Computed values

Formula & Space group & Case & Method & Density of electronic states g(E) within roughly 0.2 eV on either side of the Fermi level [states/eV per atom] & Total energy per atom referenced to zero strain [meV per atom] & Uniaxial normal stress (compression negative) [GPa] \\
\hline
YPt2Sn & P6_3/mmc, No. 194 & -3% uniaxial strain parallel to [1-100] & r2SCAN meta-GGA & 0.408 & 8.904 & -4.764 \\